{"compound": "Ti5Re4Cu", "space_group": "P4/mmm, no. 123", "system": "gap: HSE06, wavelength: 365, period: 100, width: 30, height: 200", "method": "r²SCAN, with independent particles", "film refractive index at 365 nm": 3.78, "365 nm k value of the film": 2.79}